First-principles data

compound & space group & system & functional & remark & result \\
\hline
elementary step *HI → *H + *I on Cu(111) & - & - & RPBE//rev-vdW-DF2 & the path may rise further; only an estimate, as no saddle converged; the reactant is unbound in this method, so this means little & reaction barrier measured from the adsorbed reactant 0.00 eV \\
hydrogenated a-C containing 36 atom % H (C96H54 supercell) & - & one HCl molecule, at the bottleneck of one cell, ring of 24 C atoms, centered 1.65 Å from the nearest atom of the unperturbed glass, shortest H–C distance 1.62 Å & PBE0-D3(BJ) on r2SCAN+rVV10 geometries & not checked against measurements; the glass is a bond-switching model; for the intact gas, which may also react with the glass; a lower path may be missing & ETS − E_gas for permeation (TS: highest point of the easiest path through the glass, gas: free-gas reference state) 1.59 eV; overall diffusion barrier along the optimal minimum-energy path (MEP) through the glass, referenced to the lowest-energy site 2.16 eV \\
layered hexagonal GaN doped with 41.7 cat% Gd, held flat & - & fully relaxed Ga28Gd20N48 supercell, one special quasi-random structure & r2SCAN+rVV10 & - & mean Ga charge state from Bader partitioning, positive for electron loss 1.58 e; mean Gd charge state from Bader partitioning, positive for electron loss 1.91 e; mean N charge state from Bader partitioning, positive for electron loss -1.72 e \\
hydrogenated amorphous SiCN with 39 atomic percent hydrogen (simulated as Si36N22C28H54) & - & reaction Si-C + H2O → Si-OH + H-C of one molecule with one Si-C bond, attack at Si bearing 1 N and 3 C, at one 1.91 Å bond selected for a low-energy TS, leaving C attached to 4 Si with its other bonds at 99°, 102° and 108° to this one & r2SCAN on r2SCAN+rVV10 geometries & barely checked against measurements; the glass is a bond-switching model; other bonds change too; probably about 0.2 eV too low, to judge by coupled cluster on molecules; the highest of 3 saddles & TS energy (relative to the isolated molecule and bare glass) 1.03 eV; ETS − E(lowest state of the molecule beside the bond) 1.08 eV \\
wurtzite ZnO with Sc on 4.17% of the cation sites and compensating vacancies on 2.08% of the cation sites & - & stress-free, one quasi-random Zn45Sc2O48 cell & DFT-PBEsol & not checked against measurements & κ⊥ (static, perpendicular to c, fixed strain) 9.81; εzz (static, z ∥ c) at constant strain 11.35 \\
elementary step CC(O)CO* + * → CCO* + CO* on Mo(111) & - & - & optB88-vdW//rev-vdW-DF2 & not checked against measurements & reaction energy with each species adsorbed separately -0.62 eV \\
gas-phase dissociative ionization e⁻ + InMe2(NEtMe) → InMe2 + NEtMe⁺ (rearranged) + 2 e⁻ & - & - & ωB97M-V//ωB97X-D3(BJ) & not checked against measurements & thermodynamic energy threshold E_thr at 0 K 7.86 eV \\
diamond-cubic Ge & Fd-3m & interstitial F next to interstitial F, in its lowest form at each charge & DFT-r2SCAN & - & Ω_rel at q = 0 17.7 Å^3; lower bound over defect orientations of the formation energy change per unit tensile biaxial strain in the (001) plane, defect charge 0 -190 meV/%; (dE_f/dε_∥)_max over orientations, (001) biaxial strain, tension positive, q = 0 -59 meV/%; lowest slope of formation energy vs. tensile strain among defect orientations, uniaxial stress along [110], charge 0 -174 meV/%; strain derivative of the defect formation energy for uniaxial stress along [110] (tensile strain positive), charge state 0, maximum over defect orientations -8 meV/% \\
H-terminated Si(001)-(2×1) under +3.0% in-plane strain & - & reaction Ge2H6(g) + H* → GeH3* + GeH4(g) (exchange with a surface group; the molecule's Ge atom gives one of its own H atoms to the leaving group, and takes the surface's) at a surface Si atom, in-plane supercell area 2.51 nm² & transition-state theory on rev-vdW-DF2//r2SCAN+rVV10 & not checked against measurements & log10(k/s⁻¹) from the adsorbed state at 800 °C 7.0; log10(k/s⁻¹) from the adsorbed state at 1000 °C 8.1 \\
polar orthorhombic (Pca21) HfO2 with Sc on 6.25% of the cation sites and compensating vacancies on 1.56% of the O sites & - & (001) film at -2% biaxial strain, one quasi-random Hf30Sc2O63 cell & DFT-r2SCAN & not checked against measurements & computed energy band gap (counting any defect levels) 3.95 eV \\
reaction Al(CH3CH(CH2)CH3)(Cp)* → Al(Cp)* + CH3CH(CH2)CH3* on Al-terminated Al3Ti(110) & - & - & optB88-vdW//rev-vdW-DF2 & the same calculation in rev-vdW-DF2 missed its lab check; no saddle, as the path falls straight to the products & ΔE_max of the proposed path vs. adsorbed reactant 0.07 eV \\
the reaction CHOH* → COH* + H* on Pt(111) & - & - & rev-vdW-DF2 & - & C-H bond length in the transition state (breaking bond) 1.34 Å; rigid-slab imaginary frequency at the first-order saddle point, given as a positive number 280 cm-1; net adsorbate charge at the transition state from Bader analysis 0.00 e; ZPVE correction to the forward barrier height -0.13 eV \\
reaction Ir(CH2CHCH2)* + O* → Ir(CH2CHCH)* + OH* on the Ir(211) surface & - & - & optB88-vdW//rev-vdW-DF2 & this method puts whole depositions too far uphill & reaction energy with each species adsorbed separately 0.00 eV \\
CH3C(CH2)CH2 on N-terminated ε-TaN(10-11) & - & - & rev-vdW-DF2 & - & shortest C–Ta bond length between adsorbate and surface 2.21 Å; shortest H–Ta bond length between adsorbate and surface 2.23 Å; longest C-C bond length in the adsorbate 1.52 Å \\
the gas-phase dissociation RuO2H2⁺ (rearranged) → RuO2H + H⁺ & - & - & ωB97M-V//ωB97X-D3(BJ) & not checked against measurements & reaction energy for dissociation at 0 K 6.22 eV \\
hafnium incorporated at one Al lattice site 4.0 Å beneath the Al3Ta(110) surface (Al-terminated) & - & - & BEEF-vdW on rescaled rev-vdW-DF2 geometries & the same calculation in rev-vdW-DF2 missed its lab check on pure metals & substitution energy of Hf for Al relative to bulk Hf and bulk Al 0.71 eV \\
zirconium nitride (ZrN) & Fm-3m, #225 & 1/2[1-10](111) slip & LDA on r2SCAN geometries & not checked against measurements & γ_usf, relaxed parallel as well as perpendicular to the slip plane 1688 mJ/m² \\
(100)-oriented freestanding β-Ga2O3 (C2/m) film 6 cation layers thick & - & indices based on a 12.2 × 3.0 × 5.8 Å unit cell, bare surfaces & r2SCAN+rVV10 & not checked against measurements & mean Bader charge of the cations in cation layer 1, counted inward from the surface and averaged over the two faces 1.92 e; mean Bader charge of the cations in cation layer 2, counted inward from the surface and averaged over the two faces 1.96 e; mean Bader charge of the cations in cation layer 3, counted inward from the surface and averaged over the two faces 1.96 e \\
polar orthorhombic (Pca21) Hf0.5Zr0.5O2 & - & (111) film at +2% biaxial strain, one quasi-random Hf16Zr16O64 cell, uniform polarization reversal with the polar and spacer layers swapping roles & DFT-PBEsol & the same calculation in r2SCAN+rVV10 missed its lab check; another path to the same state is lower; real films switch at far lower fields & intrinsic coercive field from the maximum slope of the switching path, forward 15.6 MV/cm; Ec,int from the path's maximum slope, backward direction 14.5 MV/cm \\
polar o-phase (Pca21) ZrO2 (001) film with 4 layers of metal ions and vacuum on both sides & - & P ∥ c, F⁻(ads) on the P+ face and substitutional F_O on the P− face, 1 of each per 27 Å² cell & HSE06 on r2SCAN+rVV10 geometries & not checked against measurements; rough, as the bare film leaves this phase & reaction energy per pair of surface charges added to the bare film, consuming HF and releasing H2O (negative = favorable) -1.292 eV \\
the aqueous equilibrium [Hf(C4H3O6)(OH)(H2O)3] ⇌ [Hf(C4H3O6)(OH)2(H2O)]⁻ + H2O + H⁺ & - & ligand, in any protonation state: L-tartrate & r2SCAN-D4/SMD//B3LYP-D4 with no outer waters and a literature proton hydration energy & the same calculation in ωB97M-V/SMD missed its lab check; the method's mean absolute error on like measurements is 4.0 log units & −log₁₀ Ka (T = 25 °C) 1.6 \\
gas-phase electron-impact dissociative ionization Ni(CO) + e⁻ → CO⁺ + Ni + 2e⁻ & - & - & ωB97M-V//ωB97X-D3(BJ) & not checked against measurements; unsure, as CCSD(T) disagrees; the double hybrid and the other functionals disagree & thermodynamic energy threshold E_thr at 0 K 15.50 eV \\
gaseous Ga(MeCp)Me2 & - & name: dimethyl(methylcyclopentadienyl)gallium & ωB97M-V//ωB97X-D3(BJ) & - & Ga 4p weight in the excess-electron MO of the relaxed anion 48 %; Ga 4s weight in the excess-electron MO of the relaxed anion 17 %; C 2p weight in the excess-electron MO of the relaxed anion 17 %; H 1s weight in the excess-electron MO of the relaxed anion 6 %; share of the attached electron's orbital in the relaxed anion not accounted for by the isolated atoms' occupied shells 8 %; r.m.s. radius of the attached electron's orbital in the geometry-optimised anion 2.4 Å \\
water-induced Si–H scission in the Si model cluster Si(SiH3)3-H under aqueous conditions & - & microsolvated by 3 additional waters, in pure water, associative channel & LC-ωPBE-D3(BJ)/SMD//B3LYP-D4 & this method missed its lab check & activation free energy at 25 °C (largest rise from the reactants or any earlier minimum) 146.7 kJ/mol; log10 of the Eyring rate constant per bond (s⁻¹) in pure water at 25 °C -12.9 \\